First-principles data

| Formula | Symmetry | experimental value | Theory | Calculated min. direct gap [eV] |
|---|---|---|---|---|
| Pb2Ti7SnO20 | P2/c | - | HSE06 | 3.56 |
| gudmundite (FeSbS) | - | - | HSE06 | 1.70 |
| Ba2CuO2At | Pmmn | - | HSE06 | 3.43 |
| Na2CdCl4 | Pbam | - | r²SCAN | 4.42 |
| CaZn2P2 | P-3m1 | - | HSE06 | 1.95 |
| Y2ZnO3S | P63mc | - | HSE06 | 4.68 |
| barium arsenide | Cmcm | - | HSE06 | 0.07 |
| Mg2GeSe4 | I-4 | Mg2GeSe4 (orthorhombic, Pnma): band gap 2.02 eV (single crystal) | HSE06 | 2.61 |